geikielite (MgTiO3) (R-3), Nb on Ti's site, in the growth that favours it most
functional: r2SCAN with HSE06 band edges
midgap formation energy: -1.21 eV

V2O5 (Pnma), Cr on V's site, site 4c at 0.37 0.25 0.02, in equilibrium with the phases into which the crystal would decompose
functional: r2SCAN+rVV10 with HSE06 band edges
remark: further charges may be stable
midgap formation energy: 0.87 eV

fergusonite lanthanum niobate (C2/c, No. 15), Nb-on-La antisite (Nb_La), under the most favorable growth conditions for the defect
functional: r2SCAN with HSE06 band edges
midgap formation energy: 0.12 eV

BaLa2PtO5 (P4/mbm, No. 127), Ba-on-La antisite (Ba_La), under the most favorable growth conditions for the defect
functional: r2SCAN with HSE06 band edges
remark: further charges may be stable
midgap formation energy: -0.65 eV

magnesium orthovanadate (R-3m, No. 166), Si dopant on a vanadium site (Si_V), under the most favorable growth conditions for the defect
functional: r2SCAN with HSE06 band edges
remark: further charges may be stable
midgap formation energy: 1.42 eV

As2TeSe2 (C2/m, No. 12), Sn dopant on an As site (Sn_As), Wyckoff position 4i (0.12, 0, 0.43), at the chemical potential limit that most favours the defect
functional: r2SCAN+rVV10 with HSE06 band edges
midgap formation energy: 0.53 eV

Bi7Ta3O18 (P1, No. 1), W dopant on a Ta site (W_Ta), under growth conditions most conducive to the defect, on the 1a site at (0.83, 0.65, 0.79)
functional: r2SCAN with HSE06 band edges
midgap formation energy: -0.02 eV

dolomite-type barium titanium borate, La dopant on a Ba site (La_Ba), under the most favorable growth conditions for the defect
functional: r2SCAN with HSE06 band edges
remark: further charges may be stable; The perfect crystal gains by a distortion that a defect or a carrier set off in another calculation, so it is probably unstable at 0 K, and these numbers are for the undistorted form
midgap formation energy: -0.70 eV

double perovskite La2MgPtO6, Ca dopant on a La site (Ca_La), under the most favorable growth conditions for the defect
functional: r2SCAN with HSE06 band edges
remark: further charges may be stable
midgap formation energy: -0.42 eV

BaAlNbO5 (C2/c, No. 15), Nb-on-Al antisite (Nb_Al), under the most favorable growth conditions for the defect
functional: r2SCAN with HSE06 band edges
remark: further charges may be stable
midgap formation energy: -2.71 eV

NdMoO4Br (P-1, No. 2), Nb dopant on a Mo site (Nb_Mo), Wyckoff position 2i (0.27, 0.59, 0.63), at the chemical potential limit that most favours the defect
functional: r2SCAN with HSE06 band edges
remark: further charges may be stable
midgap formation energy: 1.49 eV

Ag3BiCd2O6 (C2/m, No. 12), W dopant on a Bi site (W_Bi), host decomposition products as atomic reservoirs
functional: r2SCAN with HSE06 band edges
remark: further charges may be stable
midgap formation energy: 0.37 eV

RbNa2BO3 (Pmmn), Rb on Na's site, in the growth that favours it most
functional: r2SCAN with HSE06 band edges
midgap formation energy: 0.81 eV

Ba3MgNb2O9 (P-3m1), Ti on Nb's site, in the growth that favours it most
functional: r2SCAN with HSE06 band edges
midgap formation energy: -0.16 eV

Zn2SiO4 (I-42d), interstitial Zn, in the growth that favours it most
functional: r2SCAN with HSE06 band edges
remark: further charges may be stable
midgap formation energy: 1.17 eV

Sc6WO12 (R-3, No. 148), Nb dopant on a W site (Nb_W), under the most favorable growth conditions for the defect
functional: r2SCAN with HSE06 band edges
midgap formation energy: 0.28 eV

Hf3O3N2 (Cmcm, No. 63), O-on-N antisite (O_N), under the most favorable growth conditions for the defect
functional: r2SCAN with HSE06 band edges
remark: further charges may be stable
midgap formation energy: -0.24 eV

BaW2TeO9 (P21), W on Te's site, in the growth that favours it most
functional: r2SCAN with HSE06 band edges
midgap formation energy: 1.66 eV

diopside (CaMgSi2O6) (C2/c), Ca on Mg's site, in the growth that favours it most
functional: r2SCAN with HSE06 band edges
midgap formation energy: 0.79 eV

barium nitride hydride (R-3m, No. 166), N self-interstitial (N_i), under the most favorable growth conditions for the defect
functional: r2SCAN with HSE06 band edges
remark: further charges may be stable
midgap formation energy: 0.45 eV

Na3AsS3 (P213), Gd on Na's site, site 4a at 0.82 0.82 0.82, in the growth that favours it most
functional: r2SCAN with HSE06 band edges
remark: further charges may be stable
midgap formation energy: 2.15 eV

potassium triniobate (Cmcm, No. 63), F dopant on an O site (F_O), 8f site at (0, 0.43, 0.56), most favorable growth conditions for the defect
functional: r2SCAN with HSE06 band edges
remark: further charges may be stable
midgap formation energy: -1.14 eV

LaBiCu2O2Se2 (P4mm, No. 99), F dopant on an O site (F_O), under the most favorable growth conditions for the defect
functional: r2SCAN with HSE06 band edges
midgap formation energy: 0.95 eV

Bi3Al5O12 (Ia-3d), Si on Al's site, site 24d at 0.38 0 0.25, in the growth that favours it most
functional: r2SCAN with HSE06 band edges
midgap formation energy: 0.89 eV

fergusonite holmium tantalate (C2/c, No. 15), Co dopant on a Ta site (Co_Ta), under the most favorable growth conditions for the defect
functional: r2SCAN with HSE06 band edges
midgap formation energy: 0.77 eV

hexagonal lanthana, Pt dopant on a La site (Pt_La), under the most favorable growth conditions for the defect
functional: r2SCAN with HSE06 band edges
remark: further charges may be stable
midgap formation energy: 0.96 eV

gallium(III) arsenide, Ca dopant on a Ga site (Ca_Ga), under the most favorable growth conditions for the defect
functional: r2SCAN with HSE06 band edges
midgap formation energy: 2.07 eV

CaIn2O4 (Fd-3m), Cl on O's site, in the growth that favours it most
functional: r2SCAN with HSE06 band edges
midgap formation energy: -0.02 eV

Ba2Ca(BO3)2 (C2/m), F on O's site, site 4i at 0.28 0 0.18, in the growth that favours it most
functional: r2SCAN with HSE06 band edges
midgap formation energy: 0.49 eV

SrGa2Ge2O8 (P21/c), Sb on Ge's site, site 4e at 0.44 0.7 0.06, in the growth that favours it most
functional: r2SCAN with HSE06 band edges
midgap formation energy: 0.91 eV

Hg2P2O7·2H2O (P-1, No. 2), H vacancy defect (Vac_H), 2i, frac. coords. 0.42 0.96 0.25, atomic μ fixed by the host's decomposition phases
functional: r2SCAN with HSE06 band edges
midgap formation energy: 1.20 eV

double perovskite Sr2DyNbO6, Dy-on-Nb antisite (Dy_Nb), under the most favorable growth conditions for the defect
functional: r2SCAN with HSE06 band edges
remark: further charges may be stable
midgap formation energy: 0.94 eV